First-principles data

Q: What does HSEsol give for a neutral Al vacancy (site 3 of 4) in Al (P31m) (54-atom cell)?
A: The electronic density of states near the Fermi level (within about 0.4 eV) is 0.398 states/eV per atom.

Q: What does HSE06 give for the Sc_Sb× defect in Sc6Sb2As3Te (C2/m) (36 atoms per supercell)?
A: The electronic density of states near the Fermi level (within about 0.4 eV) is 0.363 states/eV per atom.

Task: estimate the PBEsol result for the Cr_V defect in tetragonal spinel ZnV2O4 (sublattice concentration 1/8).
Answer: electronic density of states near the Fermi level (within about 0.4 eV) 0.557 states/eV per atom, spin polarization near EF 0.80 %, net spin magnetisation per cell 1.224 μB and maximum local spin moment 2.419 μB

Task: estimate the LDA result for the Sb_Cu defect in Ag2CuSiS4 (I-4) (sublattice concentration 1/4).
Answer: electronic density of states near the Fermi level (within about 0.4 eV) 0.444 states/eV per atom

Q: What does HISS give for the Al_Ge defect in Ta2Ge (Pnma) (sublattice concentration 1/8)?
A: The electronic density of states near the Fermi level (within about 0.4 eV) is 0.254 states/eV per atom.

Q: What does MS0 give for the La_Y× defect in LaYGaAl (F-43m) (32 atoms per supercell)?
A: The electronic density of states near the Fermi level (within about 0.4 eV) is 0.463 states/eV per atom.

Q: What does r2SCAN+SOC give for the Li_Mg defect in BaMg2Si2 (I4/mmm) (sublattice concentration 1/10)?
A: The electronic density of states near the Fermi level (within about 0.4 eV) is 0.208 states/eV per atom.

Task: estimate the PBEsol result for the Au_Pd defect (site 3 of 4) in CaMg2Pd9 (P4/mmm) (sublattice concentration 1/18).
Answer: electronic density of states near the Fermi level (within about 0.4 eV) 0.800 states/eV per atom

Q: What does HSE06 give for the Nb_Ti defect in TiNiGe (P4/nmm) (sublattice concentration 1/8)?
A: The electronic density of states near the Fermi level (within about 0.4 eV) is 0.360 states/eV per atom.

Q: What does r2SCAN give for a neutral In vacancy (site 2 of 2) in Pt12PdIn3 (P4/mmm) (32-atom cell)?
A: The electronic density of states near the Fermi level (within about 0.4 eV) is 0.843 states/eV per atom.

Task: estimate the optB88-vdW result for the Zr_Hf defect (3-fold site) in Hf8C4N (R-3m) (sublattice concentration 1/16).
Answer: electronic density of states near the Fermi level (within about 0.4 eV) 0.365 states/eV per atom

Q: What does r2SCAN give for a neutral Ta vacancy in Ta2WGe3Si3 (C2) (27-atom cell)?
A: The electronic density of states near the Fermi level (within about 0.4 eV) is 0.280 states/eV per atom.